First-principles data

We ran LDA on a 2D slab of TiSSe (+2% biaxial strain in its plane) and found that its density of states within about 0.2 eV of the Fermi level is 0.235 states/eV per atom, its energy relative to the unstrained cell is 5.706 meV/atom and its mean in-plane stress, positive in tension is 1.505 N/m.
We ran WC on ordered W₀.₅Mo₀.₅N (P3m1, no. 156) (-4.5% biaxial strain in the (0001) plane) and found that its density of states within about 0.2 eV of the Fermi level is 0.636 states/eV per atom.
We ran PBEsol on Ta₂O₄Se (C2/m, no. 12) (at 6 GPa) and found that its density of states within about 0.2 eV of the Fermi level is 0.214 states/eV per atom.
When Pt3Zn5 (Pmm2) (+1.5% biaxial strain in the (001) plane, other dimensions held) is calculated with optB88-vdW, the density of states within about 0.2 eV of the Fermi level is 0.342 states/eV per atom.
When ordered Hf₀.₇₅Zr₀.₂₅C (R3̄m, no. 166) (-2.25% uniaxial strain along [0001]) is calculated with revTPSS, the density of states within about 0.2 eV of the Fermi level is 0.141 states/eV per atom.
When CoPtAl2 (P4/mmm) is calculated with MS2, the density of states within about 0.2 eV of the Fermi level is 0.286 states/eV per atom and the mean Fermi velocity is 7.111 10⁵ m/s.
When La₂FeAlO₆ (P4/mmm, no. 123) is calculated with PBE, the density of states within about 0.2 eV of the Fermi level is 0.254 states/eV per atom and the spin polarisation near the Fermi level is -56.15 %.
When O3-NaVS₂ is calculated with PBEsol (remark: not the ground state), the density of states within about 0.2 eV of the Fermi level is 1.049 states/eV per atom, the mean Fermi velocity is 0.838 10⁵ m/s, the spin polarisation near the Fermi level is 99.10 % and the largest spin moment on one atom is 1.827 μB.
We ran PBE on TiTaNbC₃ (P3m1, no. 156) (+2.25% biaxial strain in the (10-10) plane) and found that its density of states within about 0.2 eV of the Fermi level is 0.325 states/eV per atom.
We ran PBEsol on LiMgH2 (P4/mmm) (at 10 GPa) and found that its density of states within about 0.2 eV of the Fermi level is 0.203 states/eV per atom, its mean Fermi velocity is 6.632 10⁵ m/s, its shear modulus (Hill average) is 22.88 GPa, its Young's modulus (Hill average) is 61.73 GPa, its elastic constant C11 is 150.1 GPa and its elastic constant C12 is 46.68 GPa.
When SnHgSeTe (R3m) is calculated with LDA, the density of states within about 0.2 eV of the Fermi level is 0.334 states/eV per atom and the mean Fermi velocity is 7.413 10⁵ m/s.
We ran PBE+D3 on InGaAsSb (P3m1) and found that its density of states within about 0.2 eV of the Fermi level is 0.119 states/eV per atom.
When MnFeNi₆ (P4/mmm, no. 123) (+1.5% biaxial strain in the (100) plane, other dimensions held) is calculated with PBEsol, the density of states within about 0.2 eV of the Fermi level is 0.753 states/eV per atom, the spin polarisation near the Fermi level is -37.85 %, the largest spin moment on one atom is 3.276 μB, the energy relative to the unstrained cell is 6.740 meV/atom and the mean in-plane stress, positive in tension is 6.444 GPa.
When Ru₃Ir₅ (Amm2, no. 38) (+2.4% biaxial strain in the (001) plane, other dimensions held) is calculated with LAK (remark: doubtful: the k-mesh, or the interpolation on it, may be too coarse), the density of states within about 0.2 eV of the Fermi level is 1.027 states/eV per atom.
We ran LDA on Ni₂AgSn (Fm3̄m, no. 225) (+3% uniaxial strain along [111], other dimensions held) and found that its density of states within about 0.2 eV of the Fermi level is 0.560 states/eV per atom, its mean Fermi velocity is 6.156 10⁵ m/s, its energy relative to the unstrained cell is 9.788 meV/atom and its uniaxial stress, positive in tension is 7.053 GPa.
When Sb2Te (P4/nmm) is calculated with r²SCAN+D3(BJ), the density of states within about 0.2 eV of the Fermi level is 0.455 states/eV per atom.
We ran PBE on CoCu₃Al₃ (Imm2, no. 44) (+1.5% biaxial strain in the (100) plane) and found that its density of states within about 0.2 eV of the Fermi level is 0.386 states/eV per atom.
We ran PBEsol on SrBeTiPb₂ (P4/nmm, no. 129) (remark: doubtful) and found that its density of states within about 0.2 eV of the Fermi level is 0.719 states/eV per atom and its largest spin moment on one atom is 0.770 μB.
We ran PBE on HfNbTi₂Si₄ (Pmmm, no. 47) (at 2.5 GPa) and found that its density of states within about 0.2 eV of the Fermi level is 0.567 states/eV per atom.
When CsCl-type nickel monoaluminide (-2.4% uniaxial strain along [001], other dimensions held) is calculated with WC, the density of states within about 0.2 eV of the Fermi level is 0.413 states/eV per atom and the mean Fermi velocity is 7.380 10⁵ m/s.
We ran PBEsol on ordered Sn₀.₆₂₅Ge₀.₃₇₅ (P4̄3m, no. 215) and found that its density of states within about 0.2 eV of the Fermi level is 0.065 states/eV per atom, its shear modulus (Hill average) is 27.31 GPa, its Young's modulus (Hill average) is 69.08 GPa, its elastic constant C11 is 75.12 GPa, its elastic constant C12 is 35.85 GPa and its elastic constant C44 is 34.06 GPa.
We ran PBEsol on Sr₂Hg₄TlIn (R3̄m, no. 166) (-3.6% uniaxial strain along [0001]) and found that its density of states within about 0.2 eV of the Fermi level is 0.447 states/eV per atom, its energy relative to the unstrained cell is 4.956 meV/atom and its uniaxial stress, positive in tension is -2.010 GPa.
We ran PBEsol on tantalum monocarbide (F4̄3m, no. 216) and found that its density of states within about 0.2 eV of the Fermi level is 0.360 states/eV per atom and its mean Fermi velocity is 6.934 10⁵ m/s.
We ran AM05 on beta1-Cu₃Al and found that its density of states within about 0.2 eV of the Fermi level is 0.263 states/eV per atom and its mean Fermi velocity is 11.90 10⁵ m/s.
When TiNbC₂ (P4/mmm, no. 123) is calculated with r2SCAN, the density of states within about 0.2 eV of the Fermi level is 0.305 states/eV per atom, the mean Fermi velocity is 6.601 10⁵ m/s, the shear modulus (Hill average) is 219.2 GPa, the Young's modulus (Hill average) is 525.3 GPa, the elastic constant C11 is 569.7 GPa and the elastic constant C12 is 174.0 GPa.
When NiAs-type molybdenum mononitride is calculated with LDA (remark: doubtful: the k-mesh, or the interpolation on it, may be too coarse), the density of states within about 0.2 eV of the Fermi level is 0.464 states/eV per atom.
When Co₄BC (I422, no. 97) is calculated with WC, the density of states within about 0.2 eV of the Fermi level is 1.096 states/eV per atom, the spin polarisation near the Fermi level is -50.62 % and the largest spin moment on one atom is 0.908 μB.
We ran PBE on CuSiSb2 (P4/mmm) and found that its density of states within about 0.2 eV of the Fermi level is 0.495 states/eV per atom.
When tungsten carbide (P6₃mc, no. 186) (on the lattice of WN) is calculated with PBEsol (remark: doubtful), the density of states within about 0.2 eV of the Fermi level is 0.232 states/eV per atom.
When NbTaO4 (Cmmm) is calculated with r²SCAN+D3(BJ), the density of states within about 0.2 eV of the Fermi level is 0.475 states/eV per atom.
When tin ditelluride (P3̄m1, no. 164) is calculated with r2SCAN, the density of states within about 0.2 eV of the Fermi level is 0.495 states/eV per atom and the mean Fermi velocity is 9.411 10⁵ m/s.
When HfPt2SeTe5 (P3m1) is calculated with PBE+D3(BJ), the density of states within about 0.2 eV of the Fermi level is 0.292 states/eV per atom.